Crystal & Symmetry & Method & ΔEf [eV per atom] \\
\hline
C1 Ga1 Zr2 & R3m, rhombohedral & DFT (PBEsol) & -0.8 \\
aluminium monotelluride & P6₃/mmc, hexagonal & HSE06 hybrid DFT & -0.3 \\